Simulation summary

compound; space group; case; method; result
diboron trioxide; No. 43; -; HSE06 hybrid DFT; net magnetization 0.00 μB per atom
MgBeH₄; No. 63; -; HSE06 hybrid DFT; calculated band gap 4.08 eV
CaMnAsF; No. 129; transition: Néel; r2SCAN fit to orders; θ_CW (fit to energies of magnetic configurations) -2522 K
Ca₄Gd₃I₁₇; No. 8; U: 5, valence: 3; r2SCAN+U, with Gd³⁺ and U = 5 eV; r2SCAN+U band gap including 4f electrons 2.69 eV